Simulation summary

the reaction Hf(CH3O)(CH3)* → Hf(CH3)* + CH3O* on Hf/N-terminated HfN(100) by rev-vdW-DF2 => r(Hf···O) of the scissile bond in the transition structure 3.49 Å, transition-state imaginary-mode wavenumber with immobile slab atoms, sign dropped 86 cm^-1, q$_{ads}$(TS), net Bader charge -0.65 e, ΔZPE‡ (forward) -0.05 eV